formula & symmetry & system & theory & remark & result \\
\hline
Ta–O bond cleavage in TaO(OH)$_2$-OTaO(OH)$_2$ (Ta$_2$O$_5$ cluster model) by HO$_2$⁻ in aqueous solution with the anion's O–O bond left intact & - & 3 additional explicit H₂O, etchant at 1 mol L⁻¹, path starting with binding of the new group at the metal center & r2SCAN-D4/SMD//B3LYP-D4 & this method missed its lab check; the change with temperature is unreliable; rough, as its top isn't a saddle; the metal has fewer neighbors than in many solids, so may react far more easily than its film; the metal may hold too few waters; ωB97M-V's barriers on metals are below measured ones; forms with a further bridge, which can be much lower, were left out & lg(k/s⁻¹) per bond from Eyring theory at 80 °C and c(etchant) = 1 mol/L 3.0 \\
interstitial hydrogen in amorphous indium gallium zinc oxide (In:Ga:Zn = 3:1:1) & - & no. of sampled sites that can trap electrons: 32, Fermi level position: CBM & HISS & a learned potential made the glass & sites stable in the +1 charge state, as a share of all sites 100 % \\
V–Kr pair (neutral atoms, isolated) & - & state: lowest found, energy reference: free atoms & scalar-relativistic PBE0 & not checked against measurements & interaction energy at a separation of 0.25 Å 8771.9 eV; interaction energy at a separation of 0.3 Å 5751.9 eV; interaction energy at a separation of 0.35 Å 3990.3 eV; interaction energy at a separation of 0.4 Å 2723.9 eV; interaction energy at a separation of 0.45 Å 1915.4 eV; interaction energy at a separation of 0.5 Å 1393.1 eV \\
PdSi & Pnma & Pd vacancy & DFT (PBEsol) & the same calculation in r2SCAN missed its lab check on diffusion in compounds; a lower path may exist & migration barrier along the a axis 2.38 eV; activation energy for diffusion along a (formation + migration), stoichiometric crystal at 300 °C 3.33 eV; c-axis migration barrier 2.38 eV; Q∥c (formation plus migration), stoichiometric crystal at 300 °C 3.33 eV \\
rearranged form of amorphous SiO2 with OH & - & recoil ejection of O from the surface, PKA: O with 2 O–Si bonds to the surface, depth from topmost atom: 1.59 Å, E$_{PKA}$ = 12.58 eV, direction: outward normal, cell: 1.45 nm², temperature: 0 K, one trajectory & r2SCAN molecular dynamics & a learned potential made the glass & maximum attractive force on the departing O atom 7.50 eV/Å; outward normal displacement of O at peak force 0.89 Å; polar emission angle as the O comes clear of the surface 25 deg; in-plane E$_k$ of the O recoil as it escapes the surface 0.26 eV; slab KE as O clears the surface 1.49 eV; greatest atomic displacement in the substrate at the instant the recoiling O escapes 1.79 Å \\
glassy Zr$_2$Al$_2$O$_7$ & - & reaction Al-O + H2O → Al-OH + H-O of one molecule with one Al-O bond, arithmetic mean across 3 typical bonds & r2SCAN on r2SCAN+rVV10 geometries & the same calculation in r2SCAN+rVV10 missed its lab check on reaction energies; a learned potential made the glass; the search is unsure in glasses with a metal; many such bonds gave no path; at some sites the attacked bond doesn't fully break & energy of the product minus that of the free molecule plus the empty glass 0.90 eV \\
SiCl$_3$N(CH$_3$)$_2$(ads) → N(CH$_3$)$_2$(ads) + SiCl$_3$(ads) on IrSi(011) with Si termination, axes b < a < c & - & - & rev-vdW-DF2 & this method missed its lab check; only an estimate, as no saddle converged; further bonds break past the saddle & barrier height from the adsorbed reactant to the transition state 0.38 eV; E$_{TS}$ relative to the gas-phase reactant -0.69 eV \\
Sb adatom on free-standing monolayer InSe & - & - & hybrid DFT (HSE06) & lacks dispersion, which matters here; not checked against measurements & neutral defect formation energy relative to bulk Sb 2.45 eV \\
glassy Si$_2$N$_2$O & - & reaction Si-O + NH3 → Si-NH2 + H-O of one molecule with one Si-O bond, attack at the Si of one SiO3N1 unit, 1.63 Å bond picked for low saddle-point energy, leaving O shared by 2 Si with a bridging angle of 120° & rev-vdW-DF2 on r2SCAN+rVV10 geometries & not checked against measurements; a learned potential made the glass & energy of the pre-reaction complex relative to the gas-phase molecule and the bare glass -0.97 eV \\
V_OH defect (one H inside an O vacancy) in amorphous Ga$_2$O$_3$ & - & H attached to Ga at a distance of 1.57 Å, q = -1, no O closer to H than the one at 2.38 Å & DFT (r2SCAN) & a learned potential made the glass; this method's wavenumbers just missed their lab check & highest H vibrational frequency in the harmonic approximation 1913 cm⁻¹; Q$_B$(H) -0.46 e \\
reaction TeOBr⁺(g) → TeBr(g) + O⁺(g) & - & - & ωB97M-V//ωB97X-D3(BJ) & not checked against measurements & fragmentation energy at 0 K 8.10 eV \\
Y_W in a-W$_2$N & - & arithmetic mean over sites & DFT (r2SCAN) & not checked against measurements; a learned potential made the glass; some hops differ from the host atom's; sites were chosen for an easy hop of the host's atom & impurity–vacancy binding energy with a neighboring V_W (positive values mean attraction) 1.38 eV \\